Computed values

DFT-r2SCAN run on bcc W(110) / Mo-terminated A15 Mo3Si(001) junction, listed from the bottom up, matched at 20:6 surface cells, strained by up to 1.7%, each crystal's close-packed rows turned from the last one's by 10° (remark: an idealized interface; the two crystals' first layers interlock; a layer is distorted or partly rebuilt; a lower structure may exist) finished: interlayer spacing (between the lower W and the upper Mo3Si) = 0.25 Å